Within HSE, K3RbGe2I8 (Amm2) (remark: doubtful: the cell and its end members may not have kept one structure) is found to have an energy of mixing from Rb2GeI4 and K2GeI4 in the I4/mmm structure of 0.542 meV/atom.